First-principles data

Compound  Symmetry  System  Method  Remark  Result  measured
Ti3S3Se2Te  R3  -  rVV10  -  average DOS within approximately ±0.2 eV of the Fermi level 0.353 states/eV per atom; arithmetic mean of the Voigt and Reuss shear moduli 21.76 GPa; Hill Young's modulus EH 54.27 GPa; elastic tensor component C11 106.3 GPa; elastic tensor component C12 25.77 GPa; elastic tensor component C13 12.69 GPa  -
Sn5Ge3Si2  R3m  -  DFT (PBEsol)  -  average DOS within approximately ±0.2 eV of the Fermi level 0.167 states/eV per atom  -
intermetallic Au5AgAl  P4/mmm  -  PET-OMAD-S (machine-learned potential)  -  lowest zone-center optical phonon frequency (negative if imaginary) 57.13 cm⁻¹  -
Ga5AlN4P2  P3m1  -  hybrid DFT (HSE06)  -  average DOS within approximately ±0.4 eV of the Fermi level 0.034 states/eV per atom  -
magnesium aluminum nitride (Mg6Al2N)  Fm-3m  -  PET-OMat-S (machine-learned potential)  -  B0 55 GPa  -
MnRuZn4  P4/mmm  -  DFT (r2SCAN)  doubtful: it relaxed to a cell whose proportions differ from the given one's by over 8%  mean atomic volume 14.0 Å³ per atom  -
W4Se5STe2  P1  -  rVV10  -  mean atomic volume 22.4 Å³ per atom  -
cesium rubidium lithium selenide (CsRbLi2Se2)  P4mm  -  SG4  -  static dielectric constant κ 8.9  -
intermetallic TaPdCu  P-6m2  -  EAM (force field)  -  elastic tensor component C44 24.46 GPa; Hill-averaged Poisson ratio 0.381; isotropic aggregate VP 4.090 km/s; transverse acoustic velocity vT in polycrystalline form 1.792 km/s; θD from elastic constants 242.4 K  -
intermetallic Zr7Au  P4/mmm  -  DFT (r2SCAN)  -  theoretical density 7.919 g/cm³; average nearest-neighbor distance ⟨dNN⟩ 3.016 Å; lattice parameter along the a axis 6.907 Å; unit cell dimension c 3.673 Å; mean first-shell distance ⟨R⟩ for the Zr site 3.206 Å  -
MgSnO2  I4mm  +1% biaxial strain in the (100) plane, other dimensions held  HSE06+D3  -  computed smallest direct gap 3.034 eV  -
indium aluminum nitride (In2AlN3)  P-3m1  ε_biax = +2.4% in the (0001) plane  PET-MAD-S 1.6 (machine-learned potential)  -  mean atomic volume 11.5 Å³ per atom  -
Sr2TeS  P4/mmm  -  DFT-LDA  doubtful: it includes the strain energy of another functional's geometry  ΔE_mix vs. Fm-3m SrS and Fm-3m SrTe 104.1 meV per atom  -
GeO2  P21/c  -  hybrid DFT (HSE06)  -  computed smallest direct gap 5.547 eV  GeO2 (rutile, P42/mnm): band gap = 4.68 eV
hcp Al  P6_3/mmc  -  hybrid DFT (HSE06)  doubtful: differences from other cells or methods may come from unequal k-meshes, smearings or other settings  average DOS within approximately ±0.4 eV of the Fermi level 0.370 states/eV per atom  -
Ge3SeTe2  P3m1  ε_biax = +1.2% in the (0001) plane  DFT (PBEsol)  -  strain energy per atom 2.282 meV per atom; mean in-plane stress (negative in compression) 1.218 GPa  -
SnSiC  P-3m1  -  hybrid DFT (HSE06)  doubtful  computed energy gap 0.34 eV  -
Ga4NP3  P3m1  -  DFT (r2SCAN)  -  mean atomic volume 18.0 Å³ per atom  -
intermetallic Pt3Cu  I4/mmm  -  DFT-LDA  doubtful: it includes the strain energy of another functional's geometry  total-energy difference E − E_Cmmm 40.71 meV per atom  -
intermetallic Ru2RhAl3  Cmmm  -  DFT (r2SCAN)  -  formation energy per atom -0.90 eV per atom  -
intermetallic La2PtCu3  Pmm2  -  hybrid DFT (HSE06)  -  computed energy gap 0.00 eV  -
Cu2HgSnSe2Te2  C2  -  DFT (r2SCAN)  -  mean atomic volume 27.4 Å³ per atom  -
PtTiTe3S  P3m1  -  rVV10  -  magnetic moment per atom 0.04 μB/atom  -
rhodium gallium sulfide (RhGaS)  Pmn2_1  -  AM05  -  computed smallest direct gap 0.523 eV  -
V4Co4Si3Ge  P-43m  -  hybrid DFT (HSE06)  -  mean atomic volume 12.9 Å³ per atom  -
GeHfO4  C222_1  -  DFT (PBEsol)  -  effective mass of electrons 0.73 m0  -
Cu2SnSiO6  Pmm2  -  PBEsol+U  not the ground state; doubtful: it relaxed to a cell whose proportions differ from the given one's by over 8%  mean atomic volume 11.7 Å³ per atom  -
SrMg2CuGa  I4mm  on the lattice of SrMg2AuGa  SOGGA11  -  average DOS within approximately ±0.2 eV of the Fermi level 0.684 states/eV per atom  -
Nb3Te  Pm-3n  -  PET-OMAD-S (machine-learned potential)  -  isotropic aggregate VP 5.612 km/s; transverse acoustic velocity vT in polycrystalline form 3.140 km/s; θD from elastic constants 397.7 K  -
intermetallic ScCuAl2  P4/mmm  -  hybrid DFT (HSE06)  -  computed energy gap 0.00 eV  -
PbZn4SSe4  R3m  -  DFT (r2SCAN)  -  effective mass of electrons 0.91 m0  -
calcium tin iodide (CaSnI4)  C2/m  -  r²SCAN+rVV10  -  theoretical density 4.548 g/cm³; average nearest-neighbor distance ⟨dNN⟩ 3.140 Å; lattice parameter along the a axis 15.94 Å; unit-cell parameter b 4.470 Å; unit cell dimension c 7.818 Å; β angle of the conventional unit cell 119.1 degrees  -